Calculated properties

HSE06 on r2SCAN geometries run on amorphous InGaZnO4 with a low mass density of 5.24 g cm⁻³, Zn atom (neighbours O at 1.87, 1.88 and 1.90 Å; nearest metal Ga at 2.83 Å; 2.78 Å from the defect) at an O vacancy holding one H (charge 0; as H on metal; the missing O was bonded to 2 Ga and 1 Zn; nearest metals Ga at 2.1 Å, Ga at 2.5 Å, Zn at 2.7 Å, Ga at 3.4 Å and In at 3.4 Å) (remark: a learned potential made the glass; this form is never the stable one in HSE06) finished: s-orbital spin population in the atom's PAW sphere = -0.001 electrons, p component of the local spin magnetization in the PAW sphere = -0.001 electrons, on-site d spin population (PAW sphere) = 0.001 electrons